Calculated properties

SH/H-terminated Ge(100)-(2×1) (one of each per dimer, all SH on the same side of the dimer row), band of the antisymmetric N-C stretch of CH3 bonded to N (3 modes per cell) at the reacting site after the step S-H* + Hf(NMe2)4 → S-Hf(NMe2)3* + HNMe2, 1.3 nm² cell by rev-vdW-DF2 (remark: not checked against measurements; the product may have lower forms) -> infrared intensity I⊥ (per cell, field perpendicular to the surface plane) 22 km/mol